DFT results

crystal	theory	remark	standard deviation across sites next to voids of the minimum single-hop activation energy for H2 → M–H + OH (q = 0) [eV]	standard deviation across sites adjoining voids of the lowest barrier height ΔE‡ for one-step relocation of H2 (net charge 0) [eV]
interstitial H2 in a-InGaZnO with In:Ga:Zn = 3:1:1	DD-PBE0	a learned potential made the glass; not checked against measurements	0.20	0.56
an interstitial H2 molecule in amorphous In-Zn oxide (In:Zn = 1:3)	DD-PBE0	a learned potential made the glass; not checked against measurements	0.15	0.55
interstitial H2 in a-InGaZnO with In:Ga:Zn = 1:1:4	HSE06 (relaxed in HSE06)	a learned potential made the glass; not checked against measurements	0.18	0.24
interstitial H2 molecule in a-InZnO with In:Zn = 1:1	DD-PBE0	a learned potential made the glass; not checked against measurements	0.17	0.32